orthorhombic MgIrSn2 intermetallic (space group No. 63), -3% axial strain in the [001] direction by r2SCAN -> lattice constant a 4.147 Å, lattice constant b 9.906 Å, lattice constant c 7.874 Å, density 9.322 g/cm³, mean distance to the nearest neighbour 2.744 Å, shortest distance from Ir to its first shell of neighbours 2.724 Å